Calculated properties

At the DFT-r2SCAN level, an oxygen divacancy in monoclinic HZO (HfZrO$_4$) (Pc) (polar orthorhombic, plane-by-plane Hf/Zr (001) stacking, charge q = +2, at the O position with 2 bonds to Hf (d = 2.04–2.13 Å) and 1 to Zr (d = 2.17 Å) and that with 2 bonds to Hf (d = 2.12–2.24 Å) and 2 to Zr (d = 2.15–2.26 Å)) (remark: the vacancy's electrons may be shared out unevenly) shows a QTAIM charge of a single O atom 3.8 Å away from the defect centre of -1.35 e, a QTAIM charge of a single O atom 3.9 Å away from the defect centre of -1.33 e, a QTAIM charge of a single Zr atom 3.9 Å away from the defect centre of 2.63 e, a QTAIM charge of a single O atom 4.1 Å away from the defect centre of -1.33 e, a QTAIM charge of a single O atom 4.6 Å away from the defect centre of -1.32 e and a QTAIM charge of a single Zr atom 5.8 Å away from the defect centre of 2.68 e. At the r²SCAN + Boltzmann transport level, D513 Cu2Al3(11-20) under a thin melt-quenched TiN layer (44 atoms/nm² layer, averaged over 2 samples, 142 Å² surface cell) (remark: this method missed its lab check on pure metals; a learned potential made the layer; so thin a layer can crystallize, which makes the result depend on the cell; a wider cell would probably scatter more) shows a diffuse scattering fraction 1 - p (0 for specular scattering) of 0.835, a Δρ·d per surface, thick-film limit, averaged over current directions of 23.72 μΩ cm nm, a Δρ·d per surface, thick-film limit, I ∥ [0001] of 28.52 μΩ cm nm and a Δρ·d per surface, thick-film limit, I ∥ [1-100] of 18.90 μΩ cm nm. At the LC-ωPBE-D3(BJ)/SMD//B3LYP-D4 level, the aqueous cleavage of the Si-N bond of SiF3-N(SiH3)2 (a cluster model of silicon nitride) by OH⁻ with N(CH3)4⁺ (3 further explicit waters, etchant at 1 mol/L, its parts already together, associative path) (remark: this method missed its lab check; ωB97M-V's Si-N barriers are far below those from measured etch rates) shows an activation free energy at 25 °C (largest rise from the reactants or any earlier minimum) of 82.9 kJ/mol and a common logarithm of the transition-state theory (TST) rate per bond per second with 1 molar pre-associated etchant at 25 °C of -1.7. According to r²SCAN on r²SCAN+rVV10 geometries, one HCl molecule in SiO$_2$ glass with six Si atoms per OH group (represented by Si$_{36}$O$_{75}$H$_6$) (in the ring of 10 Si and 10 O forming one cell's limiting constriction, whose centre lies 2.24 Å from the nearest atom of the undistorted network, shortest contact 2.12 Å for H···O) (remark: not checked against measurements; the glass is a bond-switching model) has an overall permeation barrier along the optimal minimum-energy path (MEP) through the glass, referenced to the isolated gas species of 0.73 eV and an activation energy for diffusion, from the most stable site to the top of the easiest path through the glass of 0.97 eV. At the DFT-PBEsol level, SrTiO$_3$ (perovskite, 8 f.u.) with 1 In-for-Ti and 1 Ta-for-Ti substitutions (minimum-energy configuration among those examined, symmetry P1, at zero applied stress) (remark: not checked against measurements; functionals give different space groups) shows a min. optical phonon freq. at Γ (40 atoms/cell, no NAC) of 36 1/cm and a maximum zone-center optical frequency ω$_{max}$ for the 40-atom cell excluding LO-TO splitting of 840 1/cm. According to r²SCAN+rVV10//rev-vdW-DF2, the reaction Ru(C6H6)(chd)* + O* → Ru(cyclo[CH2CHCHCHCHCH])(C6H6)* + OH* on Ru(0001) (chd: 1,3-cyclohexadiene) (remark: this method puts whole depositions too far uphill) has a ΔE of reaction with adsorbates at infinite separation of -2.04 eV. According to DFT-HSE06, amorphous indium zinc oxide (2:1 In:Zn) with one O replaced by N (at an O site with original bond lengths of 2.11, 2.14 and 2.16 Å (In–O) and 2.39 Å (Zn–O)) (remark: a learned potential made the glass; not checked against measurements, and a related check on crystals missed; one site in one model) has a (+/−) defect level above the top of the valence band of 1.91 eV. At the DFT-PBEsol level, TiO$_2$ in the rutile structure with Ti partially replaced by La and Ta (1 and 1, respectively, in 8 formula units) (lowest-energy configuration found, relaxed to zero stress, space group P1, ideal rutile axes with a ≤ b, single domain at 0 K and constant strain) (remark: the same calculation in r2SCAN+rVV10 missed its lab check; the rutile cell is partly reconstructed; the cell is polar, so this may be a frozen ferroelectric's response; undoped rutile TiO2 comes out much too soft) shows a smallest principal component of the static permittivity tensor of 14.1, an intermediate principal component of the diagonalized static dielectric tensor of 41.3 and an ε$_{static}$ (largest eigenvalue) of 44.3. According to ωB97M-V//ωB97X-D3(BJ), the gas-phase dissociative electron attachment e⁻ + PH2(SiH3) → PH(SiH3)⁻ + H (remark: not checked against measurements) has a thermochemical onset at 0 K of 1.62 eV. At the optB88-vdW//rev-vdW-DF2 level, the reaction CHCHC* → CCHC* + H* on Rh(111) precovered with 4.0 N per nm² (1.01 nm² cell) (remark: not checked against measurements) shows a ΔE of reaction with adsorbates at infinite separation of 0.60 eV. According to DFT-HSE06, S-site CO substitutional in a freestanding trigonal-prismatic (2H) MoS$_2$ monolayer (remark: such sites, shapes and spins missed their lab check) has a M$_{tot}$ (spin only, q = +1) of 1 μB, a M$_{tot}$ (spin only, q = 0) of 2 μB, a M$_{tot}$ (spin only, q = -1) of 1 μB and a M$_{tot}$ (spin only, q = -2) of 0.0 μB. At the r²SCAN+rVV10 level, the reaction Si2H6(g) → Si2H5* + H* (dissociative adsorption) at two neighbouring atoms of a step's edge (bare Si and bare Si) on otherwise H-terminated Si(001)-(2×1) with nonrebonded SB steps (4.73 nm² supercell) (remark: not checked against measurements) shows an adsorption energy of the reactant before it reacts (negative values mean binding) of -0.38 eV and a reaction energy ΔE, separated reactants → product of -2.46 eV. At the DFT-r2SCAN level, interstitial H next to interstitial H in zinc-blende ZnS (F-43m) (in its lowest form at each charge) (remark: not checked against measurements) shows a lowest principal elastic dipole moment at charge 0 (positive sign: defect expands the lattice) of 3.0 eV, a P$_2$ (q = 0), elastic dipole tensor eigenvalue with P$_1$ ≤ P$_2$ ≤ P$_3$ (positive for expansion) of 3.6 eV and a maximum eigenvalue of the elastic dipole tensor P$_{ij}$ for q = 0 (positive = expansive) of 3.6 eV. At the r²SCAN+rVV10 level, the band of the C-H stretch of CH2 bonded to C and N (the lower in wavenumber of 2 such; 5 modes per cell) at the reacting site after the step N-H* + Hf(NEtMe)4 → N-Hf(NEtMe)3* + HNEtMe on α-cristobalite SiO$_2$(101) with a surface NH$_2$ density of 4.9 nm⁻² (1.6 nm² surface cell) (remark: such values missed their lab check in r2SCAN+rVV10; one of several forms of this termination; the product may have lower forms) shows a harmonic vibrational frequency of the band's lowest mode of 2896 1/cm, an upper end of the band's harmonic frequency range of 2979 1/cm, a ν̃_harm (E ⊥ surface) of 2933 1/cm and a harmonic wavenumber for an electric field parallel to the surface of 2916 1/cm. According to DD-PBE0 on r²SCAN geometries, an extra Ir atom in amorphous Si3N4 (Fermi level at mid-gap) (remark: not checked against measurements; a learned potential made the glass; no lower charge was tried; the guest binds to a flaw of the glass in some cells) has an energetically favoured charge state of -1 e. At the harmonic transition-state theory on optB88-vdW//rev-vdW-DF2 level, the reaction between adsorbed cyclopentadienyl and an adsorbed oxygen atom on molybdenum (110) giving cyclo[CCHCHCHCH] and OH (both adsorbed) (remark: the same calculation in rev-vdW-DF2 missed its lab check on barriers) shows a log10 of the forward rate coefficient in s⁻¹ per surface site at 200 °C, for unit coverages of the reactants of -2.6, a log10 of the forward rate coefficient in s⁻¹ per surface site at 300 °C, for unit coverages of the reactants of 0.1, a log10 of the forward rate coefficient in s⁻¹ per surface site at 400 °C, for unit coverages of the reactants of 2.0 and a log₁₀(k_−1/s⁻¹), reverse step, per site with θ = 1 for each reacting adsorbate, T = 300 °C of 7.3. At the DFT-PBEsol level, the (010) 180° domain wall in orthorhombic Pca21 Hf$_{0.5}$Zr$_{0.5}$O$_2$ (with the tetragonal pattern reversed and the polar layers in register, which is locally Pbca, cations ordered in planes that alternate along c, at +2% biaxial strain across the polar axis) (remark: not checked against measurements) shows a domain wall formation energy per unit area of 18.3 mJ/m², an energy barrier for rigid translation of the entire wall by one step, O crossing the cation plane of 225.8 mJ/m² and a polarization jump across the wall, with O passing through the cation plane of 139.7 μC/cm2. According to LAK on r²SCAN geometries, a Zn atom (bonded to 4 O at 1.84 to 2.08 Å) in underdense amorphous InGaZnO$_4$ of density 4.75 g/cm³ (melt-quench model no. 1, without defects) (remark: such values missed their lab check; a learned potential made the glass) has a ⁶⁷Zn NQCC (C_Q) of 29.6 MHz. According to rev-vdW-DF2, the band of the O-H stretch of hydrogen-bonded OH bonded to two La (one mode per cell) on hydroxylated hexagonal La2O3(0001), with 10.0 OH per nm² (1.2 nm² cell) (remark: not checked against measurements; one of several forms of this termination) has a surface-normal component of the infrared intensity per cell of 4.8 km/mol. According to DD-RSH-CAM, Ru substituting for Al in zinc-blende aluminum phosphide (F-43m) has a highest stable defect charge state of 1 e and a lowest stable charge state of -1 e. According to PBE0-D3(BJ)/SMD//B3LYP-D4, Ge–Sn bond cleavage in GeH$_2$(OH)-SnH$_3$ (a cluster model of GeSn) by OH⁻ in aqueous solution (direct reaction in 1 M etchant without forming an adduct, 3 extra explicit solvent waters) (remark: this method missed its lab check) has a ΔG(separated reactants → reactant complex) at 25 °C of 11.8 kJ/mol, a relative free energy of the first TS at 25 °C (Ge–O formation, Ge–Sn rupture and H transfer, separated reactants taken as zero) of 76.8 kJ/mol, a Gibbs free energy of the intermediate (bond cleaved, new group on the central atom) relative to the separated reactants at 25 °C of 23.2 kJ/mol, a TS2 free energy referenced to the free reactants (H-transfer step, T = 25 °C) of 73.3 kJ/mol and a free energy of the product complex with respect to the isolated reactants at 25 °C of 27.9 kJ/mol. According to DFT-r2SCAN, an O atom (bonded to 1 In, 1 Ga and 2 Zn; 3.01 Å from the defect) at interstitial H (charge -1; as H on metal; nearest metals Zn at 1.6 Å, In at 2.3 Å, In at 2.6 Å, Ga at 3.4 Å and In at 3.6 Å) in amorphous 2:2:1 indium-gallium-zinc oxide (remark: not checked against measurements; a learned potential made the glass; usually not the lowest form at this charge; without the cell's charged background, about 0.2 eV higher per unit of positive charge; with the core hole its sign may differ) has an initial-state O 1s binding energy relative to the average for oxygen in the defect-free film of 0.44 eV and a ΔE$_B$(O 1s, initial state) with respect to the same site in the defect-free cell of 0.20 eV. At the r²SCAN + a wind-force scattering model level, the hop of a host Si atom into an adjacent Si vacancy in orthorhombic hafnium disilicide (HfSi$_2$) (Cmcm) (3.41 Å hop, Δr = (-0.5, 0.2, 0) in fractional coordinates, Si 4c site (NN Si, 2.58 Å) → Si 4c site (NN Si, 2.39 Å)) (remark: this method missed its lab check; its sign is often wrong in transition metals) shows an electron-wind coefficient K = Z*$_{wind}$ ρ for current along the jump (negative for a push along the electron flow) of -46 μΩ cm, an electron-wind parameter K (Z*$_w$ ρ) for I ∥ a, counted negative when the wind drives the atom along the electron flow of -135 μΩ cm and an effective wind charge number times resistivity, K, current along the b axis (negative if the atom is pushed with the electrons) of -10 μΩ cm. According to ωB97M-V//ωB97X-D3(BJ), the gas-phase dissociative ionization e⁻ + AlF3(PMe3) → AlF2(PMe3) + F⁺ + 2 e⁻ (remark: not checked against measurements) has a thermochemical onset at 0 K of 24.57 eV. According to DFT-r2SCAN, a Si dangling bond (backed by three Si) with N in place of the Si near the interface of Al2O3 on Si(001) (0.6 Å into the Si from interface 2, the lower (001) face of Si against Al2O3) (remark: one site in one model; not checked against measurements) has a passivation reaction energy (negative if exothermic) exchanging atoms with N2 molecules and Si (Fermi level at mid-gap of Si) of -0.98 eV. At the CCSD(T)//PBE0-D3(BJ) level, the gas-phase reaction [Be(NMe2)2]2 → 2 Be(NMe2)2 (remark: not checked against measurements) shows a dissociation enthalpy ΔH at 298 K of 231.3 kJ/mol. At the rev-vdW-DF2 level, dissociation of adsorbed SiHOC(CH$_3$)(CHC(CH$_3$)(O)) into adsorbed SiOC(CH$_3$)(CHC(CH$_3$)(O)) and an adsorbed H atom on the (111) surface of Ni (remark: this method missed its lab check) shows an activation barrier relative to the adsorbed reactant of 0.44 eV. According to HSE06 ΔSCF on r²SCAN+rVV10 geometries, an S atom (in CH3O3S; bonded to 3 O and C) of the adsorbed product of the step OH* + MeSO3H → O3SMe* + H2O on monoclinic HfO$_2$(-111) hydroxylated to 2.3 bridged and 2.3 terminal OH groups/nm² (adsorbed at an areal density of 0.76/nm²) (remark: not checked against measurements; the product may have lower forms) has a S 2p3/2 XPS chemical shift vs. gas-phase CH3SO3H (S bonded to 3 O and C) of -1.00 eV. At the DFT-r2SCAN level, polar orthorhombic (Pca21) Hf$_{0.5}$Zr$_{0.5}$O$_2$ with La on 6.25% of the cation sites and compensating vacancies on 1.56% of the O sites ((001) film with ε$_{xx}$ = ε$_{yy}$ = 0% in the film plane, one Hf$_{15}$Zr$_{15}$La$_2$O$_{63}$ SQS supercell, homogeneous reversal, former spacer layers carrying the polarization afterwards and former polar layers acting as spacers) (remark: not checked against measurements) shows an energy difference between the reversed and initial states at fixed dopant positions of 27.1 meV per formula unit and a P$_s$ = ΔP/2 along the c axis of 43.3 μC/cm2. At the DFT-HSE06 level, wurtzite Al$_{0.67}$Sc$_{0.33}$N alloyed with Lu at 4.17% of the cation sites (zero external stress, random alloy modelled by one Al$_{30}$Sc$_{16}$Lu$_2$N$_{48}$ SQS, no domain walls) (remark: not checked against measurements) shows an elastic stiffness constant C$_{11}$ of 304 GPa, an elastic stiffness constant C$_{12}$ of 150 GPa, an elastic stiffness constant C$_{13}$ of 134 GPa, an elastic stiffness constant C$_{33}$ of 194 GPa and an elastic stiffness constant C$_{44}$ of 104 GPa. According to HSE06 on r²SCAN geometries, a Zn atom (bonded to 4 O; to 5 O without the defect; 2.58 Å from the defect) at an O vacancy (charge 0; the missing O was bonded to 1 Ga and 3 Zn; nearest metals Zn at 1.5 Å, Ga at 1.6 Å, Zn at 2.2 Å, Zn at 2.6 Å and Zn at 2.8 Å) in amorphous 1:1:4 indium-gallium-zinc oxide (remark: such values missed their lab check; a learned potential made the glass; includes a lasting rearrangement of the glass) has a ⁶⁷Zn NQCC (C_Q) of 30.7 MHz. At the optB88-vdW//rev-vdW-DF2 level, CHNH* → HCN* + H* on the Si-terminated tetragonal WSi$_2$(112) surface (remark: not checked against measurements; the surface itself rearranges) shows a ΔE of reaction with adsorbates at infinite separation of -0.35 eV.